Calculated properties

When the reaction 3/2 [RhCl3]2(g) + 7/2 Si2H6(g) → Rh3Si4(s) + 3 SiHCl3(g) + 9 H2(g) is calculated with optB88-vdW//rev-vdW-DF2 (remark: this method missed its lab check, putting depositions too far uphill), the ΔE_rxn (electronic) is -17.46 eV, the Gibbs free energy change at 200 °C for gaseous reactants and products each at 1 bar is -20.75 eV, the Gibbs free energy change at 300 °C for gaseous reactants and products each at 1 bar is -21.35 eV and the Gibbs free energy change at 400 °C for gaseous reactants and products each at 1 bar is -21.97 eV.

When the reaction Ti(CH3CH(CH3)O)4(g) + 2 Al(CH3)3(g) → TiAl(s) + Al(CH3CH(CH3)O)(CH3)2(g) + 5/6 CH3CH2CH3(g) + 13/6 CH3CHCH2(g) + 1/3 CH3CCH(g) + 3 CO(g) + 6 H2(g) is calculated with rev-vdW-DF2 (remark: this method missed its lab check, putting depositions too far uphill), the ΔE_rxn (electronic) is 10.63 eV, the Gibbs free energy change at 200 °C for gaseous reactants and products each at 1 bar is 2.67 eV, the Gibbs free energy change at 300 °C for gaseous reactants and products each at 1 bar is 1.30 eV and the Gibbs free energy change at 400 °C for gaseous reactants and products each at 1 bar is -0.06 eV.

We ran RPBE//rev-vdW-DF2 on the reaction MoF5(g) + 5/4 N2H4(g) → MoN(s) + 3/4 N2(g) + 5 HF(g) (remark: this method missed its lab check, putting depositions too far uphill) and found that its ΔE_rxn (electronic) is -0.28 eV, its Gibbs free energy change at 200 °C for gaseous reactants and products each at 1 bar is -2.57 eV, its Gibbs free energy change at 300 °C for gaseous reactants and products each at 1 bar is -2.99 eV and its Gibbs free energy change at 400 °C for gaseous reactants and products each at 1 bar is -3.41 eV.

We ran RPBE//rev-vdW-DF2 on the reaction 31/5 Ti5Si3(s) + Si3H8(g) → 27/5 Ti5Si4(s) + 4 TiH2(s) (remark: not checked against measurements) and found that its ΔE_rxn (electronic) is -4.92 eV, its Gibbs free energy change at 200 °C for gaseous reactants and products each at 1 bar is -3.16 eV, its Gibbs free energy change at 300 °C for gaseous reactants and products each at 1 bar is -2.82 eV and its Gibbs free energy change at 400 °C for gaseous reactants and products each at 1 bar is -2.47 eV.

When the formation of solid ZrSi2 from ZrF4(g), 4 SiHCl3(g) and 4 H2(g) with release of 2 SiF2(g) and 12 HCl(g) is calculated with rev-vdW-DF2 (remark: this method missed its lab check, putting depositions too far uphill), the ΔE_rxn (electronic) is 11.43 eV, the Gibbs free energy change at 200 °C for gaseous reactants and products each at 1 bar is 7.86 eV, the Gibbs free energy change at 300 °C for gaseous reactants and products each at 1 bar is 7.15 eV and the Gibbs free energy change at 400 °C for gaseous reactants and products each at 1 bar is 6.43 eV.

We ran r²SCAN+rVV10//rev-vdW-DF2 on the reaction Ni(Me-amd)2(g) + Si2H6(g) → NiSi2(s) + 2 CH3NC(CH3)NCH2(g) + 4 H2(g) (Me-amd: N,N'-dimethylacetamidinate) (remark: this method missed its lab check, putting depositions too far uphill) and found that its ΔE_rxn (electronic) is 0.59 eV, its Gibbs free energy change at 200 °C for gaseous reactants and products each at 1 bar is -2.13 eV, its Gibbs free energy change at 300 °C for gaseous reactants and products each at 1 bar is -2.60 eV and its Gibbs free energy change at 400 °C for gaseous reactants and products each at 1 bar is -3.08 eV.

We ran RPBE//rev-vdW-DF2 on the reaction 1/2 [Cu(Me-amd)]2(g) + 1/4 O3(g) → Cu(s) + 3/4 HMe-amd(g) + 1/4 CH3NC(CH3)NCO(g) + 1/4 O2(g) (HMe-amd: N,N'-dimethylacetamidine, Me-amd: N,N'-dimethylacetamidinate) (remark: this method missed its lab check, putting depositions too far uphill) and found that its ΔE_rxn (electronic) is -1.18 eV, its Gibbs free energy change at 200 °C for gaseous reactants and products each at 1 bar is -1.66 eV, its Gibbs free energy change at 300 °C for gaseous reactants and products each at 1 bar is -1.76 eV and its Gibbs free energy change at 400 °C for gaseous reactants and products each at 1 bar is -1.85 eV.

We ran rev-vdW-DF2 on the reaction 73/5 CuAl(s) + Cu(P(CH3)3)(acac)(g) → 26/15 Cu9Al4(s) + 2/3 Al2O3(s) + 4/3 Al4C3(s) + AlP(s) + 4 CH4(g) (acac: acetylacetonate) (remark: this method missed its lab check, putting depositions too far uphill) and found that its ΔE_rxn (electronic) is -10.43 eV, its Gibbs free energy change at 200 °C for gaseous reactants and products each at 1 bar is -11.94 eV, its Gibbs free energy change at 300 °C for gaseous reactants and products each at 1 bar is -12.18 eV and its Gibbs free energy change at 400 °C for gaseous reactants and products each at 1 bar is -12.42 eV.

We ran r²SCAN+rVV10//rev-vdW-DF2 on the reaction Hf(CH3)2Cp2(g) + SiCl4(g) + 9 H2(g) → HfSi(s) + 9/2 C2H4(g) + 3 CH4(g) + 4 HCl(g) (remark: this method missed its lab check, putting depositions too far uphill) and found that its ΔE_rxn (electronic) is 0.95 eV, its Gibbs free energy change at 200 °C for gaseous reactants and products each at 1 bar is 0.66 eV, its Gibbs free energy change at 300 °C for gaseous reactants and products each at 1 bar is 0.39 eV and its Gibbs free energy change at 400 °C for gaseous reactants and products each at 1 bar is 0.16 eV.

When the reaction Ni(iPr-amd)2(g) + AlI3(g) → NiAl(s) + HiPr-amd(g) + CH3CHCH2(g) + 2/3 CH3CCH(g) + CH3CN(g) + HCN(g) + 5/3 H2(g) + 3/2 I2(g) (HiPr-amd: N,N'-diisopropylacetamidine, iPr-amd: N,N'-diisopropylacetamidinate) is calculated with optB88-vdW//rev-vdW-DF2 (remark: this method missed its lab check, putting depositions too far uphill), the ΔE_rxn (electronic) is 5.91 eV, the Gibbs free energy change at 200 °C for gaseous reactants and products each at 1 bar is 0.84 eV, the Gibbs free energy change at 300 °C for gaseous reactants and products each at 1 bar is -0.07 eV and the Gibbs free energy change at 400 °C for gaseous reactants and products each at 1 bar is -0.97 eV.

When the reaction PtF6(g) + 6 CH3CH2I(g) + 3 H2(g) → Pt(s) + 6 C2H4(g) + 6 HF(g) + 6 HI(g) is calculated with RPBE//rev-vdW-DF2 (remark: this method missed its lab check, putting depositions too far uphill), the ΔE_rxn (electronic) is -2.80 eV, the Gibbs free energy change at 200 °C for gaseous reactants and products each at 1 bar is -8.89 eV, the Gibbs free energy change at 300 °C for gaseous reactants and products each at 1 bar is -10.03 eV and the Gibbs free energy change at 400 °C for gaseous reactants and products each at 1 bar is -11.16 eV.

When the reaction MoCp(CO)2(NO)(g) + 8/3 O3(g) → Mo(s) + 4 CO2(g) + 3 CO(g) + 5/2 H2(g) + 1/2 N2(g) is calculated with r²SCAN+rVV10//rev-vdW-DF2 (remark: this method missed its lab check, putting depositions too far uphill), the ΔE_rxn (electronic) is -18.62 eV, the Gibbs free energy change at 200 °C for gaseous reactants and products each at 1 bar is -23.19 eV, the Gibbs free energy change at 300 °C for gaseous reactants and products each at 1 bar is -24.03 eV and the Gibbs free energy change at 400 °C for gaseous reactants and products each at 1 bar is -24.88 eV.

When the reaction TiF4(g) + 3 Si2H6(g) → TiSi2(s) + SiF4(g) + 3 H2(g) + 3 SiH4(g) is calculated with r²SCAN+rVV10//rev-vdW-DF2 (remark: this method missed its lab check, putting depositions too far uphill), the ΔE_rxn (electronic) is -2.00 eV, the Gibbs free energy change at 200 °C for gaseous reactants and products each at 1 bar is -3.27 eV, the Gibbs free energy change at 300 °C for gaseous reactants and products each at 1 bar is -3.51 eV and the Gibbs free energy change at 400 °C for gaseous reactants and products each at 1 bar is -3.74 eV.

We ran RPBE//rev-vdW-DF2 on the overall reaction 2 RuH2(PF3)4(g) + 3 SiCl4(g) + 4 H2(g) ⟶ Ru2Si3(s) + 8 PF3(g) + 12 HCl(g) (remark: this method missed its lab check, putting depositions too far uphill) and found that its ΔE_rxn (electronic) is 8.59 eV, its Gibbs free energy change at 200 °C for gaseous reactants and products each at 1 bar is -0.15 eV, its Gibbs free energy change at 300 °C for gaseous reactants and products each at 1 bar is -1.85 eV and its Gibbs free energy change at 400 °C for gaseous reactants and products each at 1 bar is -3.53 eV.

When the reaction Cu(hfac)(vtms)(g) + [Al(N(CH3)2)3]2(g) → CuAl(s) + Al(N(CH3)2)2(hfac)(g) + vtms(g) + 2 HN(CH3)2(g) + 2 CH3NCH2(g) (hfac: hexafluoroacetylacetonate, vtms: vinyltrimethylsilane, SiC5H12) is calculated with r²SCAN+rVV10//rev-vdW-DF2 (remark: this method missed its lab check, putting depositions too far uphill), the ΔE_rxn (electronic) is 3.27 eV, the Gibbs free energy change at 200 °C for gaseous reactants and products each at 1 bar is -0.36 eV, the Gibbs free energy change at 300 °C for gaseous reactants and products each at 1 bar is -1.06 eV and the Gibbs free energy change at 400 °C for gaseous reactants and products each at 1 bar is -1.75 eV.

When the reaction Sc(MeCp)3(g) + SiH4(g) → ScSi(s) + 3 cyclo[C(CH2)CHCHCHCH](g) + 7/2 H2(g) is calculated with RPBE//rev-vdW-DF2 (remark: this method missed its lab check, putting depositions too far uphill), the ΔE_rxn (electronic) is 4.46 eV, the Gibbs free energy change at 200 °C for gaseous reactants and products each at 1 bar is 1.00 eV, the Gibbs free energy change at 300 °C for gaseous reactants and products each at 1 bar is 0.40 eV and the Gibbs free energy change at 400 °C for gaseous reactants and products each at 1 bar is -0.21 eV.

When the reaction WO2Cl2(g) + 3/2 Si2H6(g) → W(s) + SiCl2(g) + 2 SiO(g) + 9/2 H2(g) is calculated with RPBE//rev-vdW-DF2 (remark: this method missed its lab check, putting depositions too far uphill), the ΔE_rxn (electronic) is 3.44 eV, the Gibbs free energy change at 200 °C for gaseous reactants and products each at 1 bar is 0.24 eV, the Gibbs free energy change at 300 °C for gaseous reactants and products each at 1 bar is -0.37 eV and the Gibbs free energy change at 400 °C for gaseous reactants and products each at 1 bar is -0.97 eV.

When the reaction MoCl4(g) + 2 SiH3Cl(g) → MoSi2(s) + 6 HCl(g) is calculated with optB88-vdW//rev-vdW-DF2 (remark: this method missed its lab check, putting depositions too far uphill), the ΔE_rxn (electronic) is 1.00 eV, the Gibbs free energy change at 200 °C for gaseous reactants and products each at 1 bar is -0.59 eV, the Gibbs free energy change at 300 °C for gaseous reactants and products each at 1 bar is -0.90 eV and the Gibbs free energy change at 400 °C for gaseous reactants and products each at 1 bar is -1.22 eV.

We ran RPBE//rev-vdW-DF2 on the reaction Ir(CH2CHCHCH2)Cp(g) + 4/3 O3(g) → Ir(s) + CpH(g) + 5/6 CH2CHCHCH2(g) + 2/3 CO2(g) + 4/3 O2(g) (remark: this method missed its lab check, putting depositions too far uphill) and found that its ΔE_rxn (electronic) is -5.27 eV, its Gibbs free energy change at 200 °C for gaseous reactants and products each at 1 bar is -6.49 eV, its Gibbs free energy change at 300 °C for gaseous reactants and products each at 1 bar is -6.74 eV and its Gibbs free energy change at 400 °C for gaseous reactants and products each at 1 bar is -6.99 eV.

When the reaction 2 Ni(iPr-dad)2(g) + 3/2 [AlCl3]2(g) → Ni2Al3(s) + 8 CH3CCH(g) + 8 HCN(g) + 15/2 H2(g) + 9 HCl(g) (iPr-dad: 1,4-diisopropyl-1,4-diazabutadiene) is calculated with optB88-vdW//rev-vdW-DF2 (remark: this method missed its lab check, putting depositions too far uphill), the ΔE_rxn (electronic) is 40.68 eV, the Gibbs free energy change at 200 °C for gaseous reactants and products each at 1 bar is 15.24 eV, the Gibbs free energy change at 300 °C for gaseous reactants and products each at 1 bar is 10.77 eV and the Gibbs free energy change at 400 °C for gaseous reactants and products each at 1 bar is 6.30 eV.

We ran optB88-vdW//rev-vdW-DF2 on the reaction ScSi(s) + SiHCl3(g) → ScCl3(s) + 2 Si(s) + 1/2 H2(g) (remark: not checked against measurements) and found that its ΔE_rxn (electronic) is -3.19 eV, its Gibbs free energy change at 200 °C for gaseous reactants and products each at 1 bar is -2.60 eV, its Gibbs free energy change at 300 °C for gaseous reactants and products each at 1 bar is -2.48 eV and its Gibbs free energy change at 400 °C for gaseous reactants and products each at 1 bar is -2.37 eV.

When the reaction 1.723 W(s) + HCOOH(g) → 0.04255 W17O47(s) + WC(s) + H2(g) is calculated with RPBE//rev-vdW-DF2 (remark: not checked against measurements), the ΔE_rxn (electronic) is -1.79 eV, the Gibbs free energy change at 200 °C for gaseous reactants and products each at 1 bar is -1.64 eV, the Gibbs free energy change at 300 °C for gaseous reactants and products each at 1 bar is -1.56 eV and the Gibbs free energy change at 400 °C for gaseous reactants and products each at 1 bar is -1.49 eV.

We ran RPBE//rev-vdW-DF2 on the reaction TiN(s) + Ti(CH3CH(CH3)O)4(g) → 2 TiO2(s) + 5 C(s) + 1/2 N2(g) + 7 CH4(g) (remark: this method missed its lab check, putting depositions too far uphill) and found that its ΔE_rxn (electronic) is -4.94 eV, its Gibbs free energy change at 200 °C for gaseous reactants and products each at 1 bar is -9.31 eV, its Gibbs free energy change at 300 °C for gaseous reactants and products each at 1 bar is -10.08 eV and its Gibbs free energy change at 400 °C for gaseous reactants and products each at 1 bar is -10.84 eV.

We ran RPBE//rev-vdW-DF2 on the reaction Ti(N(CH3)2)3Cp(g) + 8 Al(CH3)2Cl(g) + 9/2 H2(g) → Al3Ti(s) + AlCp(g) + 4 Al(CH3)Cl2(g) + 3 HCN(g) + 15 CH4(g) (remark: this method missed its lab check, putting depositions too far uphill) and found that its ΔE_rxn (electronic) is -4.25 eV, its Gibbs free energy change at 200 °C for gaseous reactants and products each at 1 bar is -9.07 eV, its Gibbs free energy change at 300 °C for gaseous reactants and products each at 1 bar is -10.10 eV and its Gibbs free energy change at 400 °C for gaseous reactants and products each at 1 bar is -11.10 eV.